Computed values

bare Rh(111), surface Rh atom (bonded to 2 H and 9 Rh; level with the adsorbate-free surface's top heavy atom) beside reacted H2 (split into 2 × H (on Rh)), coverage 1.01 per nm²
functional: RPBE ΔSCF on r²SCAN+rVV10 geometries
remark: other products may be lower
core-level Rh 3d5/2 binding energy (from the Fermi level, calibrated to one measured line): 306.83 eV
core-level Rh 3d5/2 binding-energy shift (relative to the substrate's own line): -0.39 eV

BaTaSe₃ (P6₃/mmc), r2SCAN structure
functional: DFT-r2SCAN
remark: without dispersion, so weakly bound layers or chains may lie too far apart
product ρλ of resistivity and mean free path (constant mean free path, along a): 82.0 ×10⁻¹⁶ Ω m²
product ρλ of resistivity and mean free path (constant mean free path, along c): 27.8 ×10⁻¹⁶ Ω m²
product ρλ of resistivity and mean free path (constant mean free path, from the conductivity's mean over directions): 49.7 ×10⁻¹⁶ Ω m²

two-atom system of uncharged Ba and Tl in free space, lowest electronic state found, classical scattering by the repulsive part of the potential, by centre-of-mass energy
functional: scalar-relativistic r²SCAN
remark: not checked against measurements
momentum-transfer cross section (at 100 eV): 6.31 Å²
momentum-transfer cross section (at 300 eV): 4.05 Å²
momentum-transfer cross section (at 1000 eV): 2.36 Å²
momentum-transfer cross section (at 3000 eV): 1.32 Å²

Cu native-oxide surrogate, Cu₂O(100) with 5.6 bridging OH per square nanometer, reaction O-H* + Ru(C6H6)(chd) → O-Ru(C6H6)(chd·H)* (Ru(C6H6)(chd) = (benzene)(1,3-cyclohexadiene)ruthenium), 1.43 nm² cell
functional: rev-vdW-DF2//r²SCAN+rVV10
remark: r2SCAN+rVV10 missed its lab check on barriers; a lower path may exist
activation barrier (from the adsorbed state): 1.33 eV
transition-state energy (relative to the separated reactants): 0.59 eV

Cu(111)/HfSi₂(001) (fcc/C49) heterointerface, listed from the bottom up, matched at 19:4 surface cells, strained by up to 1.9%, each crystal's close-packed rows turned from the last one's by 1°
functional: DFT-r2SCAN
remark: this method missed its lab check; an idealized interface
work of adhesion (between the lower Cu and the upper HfSi2): 2.37 J/m²

gaseous CF3CN⁺, doublet, cation of: trifluoroacetonitrile
functional: ωB97X-D3(BJ)
shortest C-F bond length: 1.297 Å
longest C-F bond length: 1.313 Å
C-C distance: 1.590 Å
C-N bond length: 1.209 Å

nitrogen vacancy near the SiO₂/GaN(11̄00) interface, 1.8 Å into the GaN from interface 2, at a site bonded to 4 Ga
functional: DFT-r2SCAN
remark: one site in one model; one charge is only metastable; not converged with the cell's size; the same calculation in HSE06 missed its lab check
transition level above valence band of GaN (-1/-2): 4.07 eV

anatase TiO2 with 1 Gd for Ti and 1 F for O in 8 formula units, lowest arrangement found, stress-free, space group Cm, the ideal anatase cell's axes a ≤ b
functional: DFT (LDA)
remark: not checked against measurements
lattice constant a: 3.741 Å
lattice constant b: 3.770 Å
lattice constant c: 10.026 Å
volume per formula unit: 35.35 Å³
largest deviation of a cell angle from 90°: 1.0 degrees

phosphorus-doped 4H-SiC (P6_3mc) with [P_C] = 3.8×10²⁰ cm⁻³ (0.781% of that sublattice), periodic array of neutral dopants, site beside 4 Si (quasi-cubic), at the undoped r2SCAN lattice, site symmetry 3m, no spin-orbit coupling
functional: DFT-r2SCAN
remark: the same calculation in HSE06 missed its lab check; another form is close in energy, and other methods may prefer it
calculated change in the band gap on doping (between the host-like band edges): -0.039 eV

a-InGaZnO₄ obtained at a quenching rate of 270 K ps⁻¹, In atom (bonded to 6 O at 2.16 to 2.23 Å), defect-free, quenched sample 1
functional: DFT-r2SCAN
remark: such values missed their lab check, which had only other elements; a learned potential made the glass
quadrupole coupling C_Q of ¹¹⁵In: 157 MHz
field-gradient asymmetry η: 0.08

Cu (Fm-3m), Mo-S pair (Mo on Cu's site and S on Cu's site), 108-site supercell, 3.92 Å apart, on lattice sites 3.57 Å apart, sharing no host neighbours
functional: RPBE on rescaled r²SCAN geometries
remark: the same calculation in r2SCAN missed its lab check on indium's pairs in Cu and Ag; the interaction reaches far, so further shells and periodic images may matter
binding energy (positive if they attract): -0.093 eV

CH₂OH* → CH₂* + OH* on Al/Co-terminated CoAl(110)
functional: harmonic transition-state theory on optB88-vdW//rev-vdW-DF2
remark: the same calculation in rev-vdW-DF2 missed its lab check on barriers
log10 of the forward rate constant in s⁻¹ (200 °C): 12.6
log10 of the forward rate constant in s⁻¹ (300 °C): 12.7
log10 of the forward rate constant in s⁻¹ (400 °C): 12.7
log10 of the backward rate constant in s⁻¹ (300 °C, per site at unit coverages): 3.4

Al₀.₇₅Sc₀.₂₅N (wurtzite), O content 6.25% of anion sites, compensating cation vacancies 2.08% of cation sites, (0001) film at +3% biaxial strain, one quasi-random Al35Sc12N45O3 cell
functional: r²SCAN+rVV10
mean Bader charge of Al: 2.49 e
mean Bader charge of Sc: 1.92 e
mean Bader charge of N: -2.34 e
mean Bader charge of O: -1.60 e

amorphous In-Ga oxide (In:Ga = 2:1), Ga atom (bonded to 4 O; to 5 O without the defect; 3.22 Å from the defect) at an O vacancy holding one H (charge -1; as H on metal; the missing O was bonded to 2 In and 1 Ga; nearest metals In at 1.8 Å, In at 2.2 Å, Ga at 2.9 Å, Ga at 3.2 Å and Ga at 3.2 Å)
functional: DFT-r2SCAN
remark: such values missed their lab check; a learned potential made the glass; it may ionize in a larger cell; metals trap two of the electrons, and in HSE06 such forms are almost never as stable as charge +1; the sign means little, as η is near 1
quadrupole coupling C_Q of ⁷¹Ga: -17.9 MHz
field-gradient asymmetry η: 0.97

CaPd2P2 (I4/mmm), r2SCAN structure
functional: DFT-HSE06
product ρλ of resistivity and mean free path (constant mean free path, along a): 16.3 ×10⁻¹⁶ Ω m²
product ρλ of resistivity and mean free path (constant mean free path, along c): 9.84 ×10⁻¹⁶ Ω m²
product ρλ of resistivity and mean free path (constant mean free path, from the conductivity's mean over directions): 13.4 ×10⁻¹⁶ Ω m²

gas-phase reaction Mo(MeCp)(CO)(NO) + HOSiH2OSiH2OH → MoH(OSiH2OSiH2OH)(MeCp)(CO)(NO), second reactant: a molecular model of a pair of neighbouring silanols; surface modeled: silica
functional: ωB97X-D3(BJ)
Hirshfeld charge on the Mo in the product: 0.53 e

reaction O2* → 2 O* on Mo/Si-terminated tetragonal MoSi2(110)
functional: RPBE//rev-vdW-DF2
remark: not checked against measurements
reaction energy (each species adsorbed separately): -3.84 eV

B-Nb2O5 (C2/c), S on O's site, on the 8f site with 2 Nb neighbours at a mean 1.94 Å
functional: DFT-HSE06
remark: the host's gap is unsure
transition level above valence band (+4/0): 2.73 eV
transition level below conduction band (+4/0): 1.44 eV

atomic Hf adsorbed on Hf/N-terminated HfN(100)
functional: r²SCAN+rVV10//rev-vdW-DF2
remark: the same calculation in rev-vdW-DF2 missed its lab check; the program warned about an electronic state
formation energy (against Hf(s)): 2.28 eV

aqueous reaction HF + H3FO6Si4 (SMILES F[Si]12O[SiH]3O[SiH](O[SiH](O3)O1)O2) → H4F2O6Si4 (SMILES O[SiH]1O[SiH]2O[SiH](O1)O[Si](F)(F)O2), undissociated molecules at 1 mol/L in pure water, no explicit solvent
functional: DLPNO-CCSD(T)/CBS//B3LYP-D4 plus ωB97M-V/SMD solvation
remark: checked against only a few measurements; the continuum hydrates HF too weakly
Gibbs energy of reaction at 25 °C: -84.5 kJ/mol

gaseous WF5(NHMe)⁻, doublet, anion of: pentafluoro(methylamido)tungsten
functional: ωB97X-D3(BJ)
shortest W-F distance (center to ligand): 1.889 Å
longest W-F distance (center to ligand): 1.967 Å
W-N distance: 1.953 Å
smallest F-W-F angle: 86 degrees
largest F-W-F angle: 177 degrees
smallest F-W-N angle: 87 degrees

decomposition of CHNH₂* into CHNH* and H* over Si/Ti-terminated TiSi₂(131) in the C54 phase (lattice constants ordered a < b < c)
functional: optB88-vdW//rev-vdW-DF2
remark: not checked against measurements
reaction energy (each species adsorbed separately): -0.09 eV

Cl-decorated O vacancy near the interface of amorphous Al₂O₃ on amorphous InGa₃Zn₂O₈, 0.7 Å into the amorphous Al2O3 from interface 1
functional: DFT-HSE06
remark: one site in one model; a lower structure may be missing; not checked against measurements
passivation reaction energy (negative if exothermic) exchanging atoms with Cl2 molecules (Fermi level at mid-gap of amorphous InGa3Zn2O8): 0.26 eV
passivation reaction energy (negative if exothermic) from HCl, releasing 1/2 H2 (Fermi level at mid-gap of amorphous InGa3Zn2O8): 1.24 eV

slab model of the orthorhombic Pca21 Hf₀.₅Zr₀.₅O₂ (010) surface (free-standing, 6 cation layers), polar axis c, Hf and Zr in alternate planes, with 1 H2O taken up on each face per 27 Å² cell
functional: r²SCAN+rVV10
remark: not checked against measurements; sensitive to the arrangement of H
magnitude of the difference between its faces' vacuum levels: 0.01 eV
change in ionisation energy from the bare film (from the bulk band edge, mean of both faces): -0.84 eV

C-doped polar orthorhombic HfO₂ (Pca2₁) with C on 3.12% of cation sites, stress-free, one quasi-random Hf31CO64 cell, uniform polarization reversal through the tetragonal structure
functional: r²SCAN+rVV10
remark: not checked against measurements; the tetragonal structure is distorted
switching barrier: 105.4 meV per formula unit
energy of the reversed state relative to the start, with the dopants left in place: 0.0 meV per formula unit
spontaneous polarization (half the charge switched along c): 51.8 μC/cm²

3C-carborundum, Pt at an interstitial site, in the lowest form on its migration path
functional: DFT-PBEsol
remark: not checked against measurements
relaxation volume (charge 0): 20.8 Å³

amorphous SiO2 with 4.1 OH per nm², reaction O-H* + Ta(NMe2)5 → O-Ta(NMe2)4* + HNMe2 (Ta(NMe2)5 = pentakis(dimethylamido)tantalum) at a full inhibitor layer of (dimethylamino)trimethylsilane (bound by SiMe3(NMe2) + H* → SiC3H9* + C2H7N; 2.8 per nm²), 1.45 nm² cell
functional: HSE06-D3(BJ)//r²SCAN+rVV10
remark: not checked against measurements; a higher saddle may lie on the way; one patch of a glass that a learned potential made; the slab has a lower form
transition-state energy (relative to the separated reactants): 2.59 eV
activation barrier (from the adsorbed state): 3.30 eV
shift of the transition-state energy by the inhibitor (inhibited less uninhibited surface, each at its best site): 3.83 eV

two-atom system of uncharged Sb and Hg in free space, lowest electronic state found, head-on collision, by centre-of-mass energy
functional: scalar-relativistic r²SCAN
remark: not checked against measurements
distance of closest approach (at 1 eV): 2.330 Å
distance of closest approach (at 3 eV): 2.092 Å
distance of closest approach (at 10 eV): 1.823 Å
distance of closest approach (at 30 eV): 1.568 Å
distance of closest approach (at 100 eV): 1.286 Å
distance of closest approach (at 300 eV): 1.033 Å

an adlayer of AlCl on Mo(111), 1.2 nm² cell
functional: optB88-vdW//rev-vdW-DF2
remark: not checked against measurements; at best metastable in rev-vdW-DF2
mean adsorption energy per adsorbate (negative if bound) (0.8 per nm²): -3.40 eV

hydrogen-passivated silicon (111) surface outside the reaction site, reaction Ge2H6(g) → Ge2H5* + H* (dissociative adsorption) at two neighbouring top atoms (bare Si and bare Si), 1.15 nm² cell
functional: transition-state theory on rev-vdW-DF2//r²SCAN+rVV10
remark: r2SCAN+rVV10 missed its lab check on barriers
log10 of the rate of crossing the barrier in s⁻¹ (from the gas at 1 Torr, per free site, 600 °C): 4.2
log10 of the rate of crossing the barrier in s⁻¹ (from the gas at 1 Torr, per free site, 800 °C): 3.8
log10 of the rate of crossing the barrier in s⁻¹ (from the gas at 1 Torr, per free site, 1000 °C): 3.5
log10 of the rate constant of crossing the barrier in s⁻¹ (from the adsorbed state, 400 °C): 11.5
log10 of the rate constant of crossing the barrier in s⁻¹ (from the adsorbed state, 600 °C): 11.7
log10 of the rate constant of crossing the barrier in s⁻¹ (from the adsorbed state, 800 °C): 11.7

a-In–Ga–Zn–O with cation ratio In:Ga:Zn = 4:2:3, In atom (bonded to 5 O and 1 H; to 5 O without the defect; 2.14 Å from the defect) at interstitial H (charge -1; as H on metal; nearest metals In at 1.8 Å, In at 2.1 Å, Zn at 2.5 Å, Ga at 2.5 Å and Zn at 3.2 Å)
functional: DFT-r2SCAN
remark: not checked against measurements; a learned potential made the glass; usually not the lowest form at this charge; without the cell's charged background, about 0.2 eV higher per unit of positive charge; with the core hole its sign may differ
initial-state In 1s binding-energy shift (relative to its element's mean in the defect-free film): -0.06 eV
initial-state In 1s binding-energy shift (relative to the same atom without the defect): 0.01 eV

clean AlAs(110), reaction Zn(CH3)2(g) → ZnCH3* + CH3* (dissociative adsorption; ZnCH3 goes to the As atom and CH3 to the Al atom) at two bonded surface atoms (bare Al and bare As), 1.36 nm² cell
functional: r²SCAN+rVV10
remark: not checked against measurements
adsorption energy before reaction (negative if bound): -1.44 eV
reaction energy (from the separated reactants to the product): -1.53 eV